r²SCAN with a full core hole run on amorphous InGaZnO4, O atom (of those within 4 Å) whose 1s level changes most at an O vacancy (charge 0) (remark: such values missed their lab check; a learned potential made the glass; some sites may ionize in a larger cell; some sites include a lasting rearrangement of the glass) finished: ⟨E_onset⟩ of the O K edge (mean of 64 sites, σ_abs = 0.25 Mb, broadening 1 eV, aligned to exp. ZnO peak) = 531.78 eV, minimum O K-edge absorption onset over 64 sites (cross-section threshold 0.25 Mb, 1 eV broadening, calibrated to the measured ZnO peak) = 530.65 eV, O K-edge onset (σ = 0.25 Mb, 1 eV broadening, calibrated to expt. ZnO peak, max. of 64 sites) = 532.85 eV, variability (1 SD) of the O K-edge absorption threshold across 64 sites = 0.48 eV, mean E_onset at the O K edge (3 sites bonded to 2 Ga + 1 Zn, threshold 0.25 Mb, broadening 1 eV, calibrated to expt. ZnO peak) = 532.58 eV, mean E_onset at the O K edge (6 sites bonded to 1 Ga + 2 Zn, threshold 0.25 Mb, broadening 1 eV, calibrated to expt. ZnO peak) = 531.91 eV